When α-cristobalite germanium(IV) oxide (P41212) (at 600 K) is calculated with DFT-r2SCAN, the size of cubic forces relative to harmonic forces in per cent for classical thermal motion is 21, the Γ_4ph as a percentage of Γ_total for heat-carrying phonons is 49 and the 100 × κ_C/(κ_P + κ_C) is 21.
When Cm6HfO12 (R-3) (at 600 K) is calculated with DFT-r2SCAN, the size of cubic forces relative to harmonic forces in per cent for classical thermal motion is 23, the Γ_4ph as a percentage of Γ_total for heat-carrying phonons is 8 and the 100 × κ_C/(κ_P + κ_C) is 18.
When Cu2CdGeTe3Se (Cm) (at 300 K) is calculated with r2SCAN+rVV10, the size of cubic forces relative to harmonic forces in per cent for classical thermal motion is 22, the Γ_4ph as a percentage of Γ_total for heat-carrying phonons is 15 and the 100 × κ_C/(κ_P + κ_C) is 2.
We ran DFT-r2SCAN on Ga2Se2S (Cc) (at 600 K) and found that its size of cubic forces relative to harmonic forces in per cent for classical thermal motion is 25, its Γ_4ph as a percentage of Γ_total for heat-carrying phonons is 28 and its 100 × κ_C/(κ_P + κ_C) is 7.